First-principles data

Within r2SCAN, N substituting for O (5-fold site) in SrRuO3 (space group Imma) (1 in 18) is found to have an energy of substitution of 2.69 eV.
ClInO (space group #59) was studied in PBE+D3, where its effective mass of electrons equals 0.32 m_0.